formula & space group & case & theory & defect formation energy [eV] \\
\hline
trigonal Ge$_3$O$_{25}$P$_6$Si$_2$ & P$\bar{3}$1c, trigonal & neutral P vacancy defect, under phosphorus-rich conditions & r²SCAN & 13.00 \\
cubic O$_7$V$_2$Y$_2$ & Fd$\bar{3}$m, cubic & neutral O vacancy defect, Wyckoff site 48f, x = 0.42, y = 0.12, z = 0.12, O-rich chemical potential & r²SCAN+U & 3.20 \\
orthorhombic HgS$_3$Zn$_2$ & Fdd2, orthorhombic & neutral S vacancy defect, Wyckoff position 16b (0.02, 0.42, 0.62), in the S-rich limit & r²SCAN & 1.87 \\
tetragonal CuInSe$_4$Zn$_2$ & I$\bar{4}$2m, tetragonal & neutral Zn vacancy defect, under zinc-rich conditions & r²SCAN & 2.26 \\
triclinic C$_8$H$_{12}$O$_4$ & P$\bar{1}$, triclinic & neutral O vacancy defect, O-rich chemical potentials, position 2i, (x, y, z) = (0.49, 0.78, 0.25) & r²SCAN+rVV10 & 2.08 \\
zircon-type LuVO4 & I41/amd & neutral O vacancy, O-rich & r²SCAN & 5.67 \\
ScTiFe4 & F-43m & neutral Fe vacancy, Fe-rich & r²SCAN & 2.79 \\
cubic AlAu$_4$ & P2$_1$3, cubic & neutral Al vacancy defect, under aluminum-rich conditions & r²SCAN & 1.75 \\